Simulation summary

Within r2SCAN+rVV10, H2S adsorbed on α-quartz SiO2(0001) with 9.7 geminal silanols per nm² (coverage 0.70 per nm², intact) is found to have a shortest nonbonded distance from S of the adsorbed species to Si of the substrate surface of 3.79 Å and a largest S-H bond length change upon adsorption of 0.001 Å.